Computed values

AlBN₂ in Cmc2₁, #36 / r²SCAN / volume 10 Å³ per atom